DFT results

DFT-r2SCAN gives Gd4C2Cl5 (Immm) a magnetic moment of 0.00 Bohr magnetons per atom. r2SCAN+rVV10 gives Er2C2Te (C2/m) (remark: 4f moments left out) a magnetic moment of 0.00 Bohr magnetons per atom. r2SCAN+rVV10 gives CrAs (F-43m) a magnetic moment of 1.50 Bohr magnetons per atom. Experiment gives CrAs (zincblende, F-43m) a saturation moment per atom of 1.5 μB (film, 300 K, epitaxial on GaAs(001), field in plane, SQUID magnetometry). DFT-HSE06 predicts that Pb$_4$Zr$_3$TiO$_{12}$ (Pm) has a magnetic moment of 0.00 Bohr magnetons per atom. DFT-r2SCAN predicts that PrRhSi$_2$ (Cmcm) (remark: 4f moments left out) has a magnetic moment of 0.00 Bohr magnetons per atom. r2SCAN+rVV10 gives ordered Mg$_{0.75}$Cd$_{0.25}$Te (P-43m) a magnetic moment of 0.00 Bohr magnetons per atom. DFT-r2SCAN predicts that La3AlSn3 (Cmcm) (remark: the magnetic order is undecided) has a magnetic moment of 0.08 Bohr magnetons per atom. DFT-HSE06 gives GeMo$_2$O$_8$ (P2/c) a magnetic moment of 0.00 Bohr magnetons per atom. r2SCAN+rVV10 predicts that YSbS$_3$ (P2$_1$/c) has a magnetic moment of 0.00 Bohr magnetons per atom. DFT-r2SCAN gives PrAsO (Imm2) (remark: 4f moments left out) a magnetic moment of 0.00 Bohr magnetons per atom. DFT-r2SCAN gives NaZn$_4$As$_3$ (R-3m) a magnetic moment of 0.00 Bohr magnetons per atom. DFT-r2SCAN gives ScHf4N5 (R-3m) a magnetic moment of 0.00 Bohr magnetons per atom.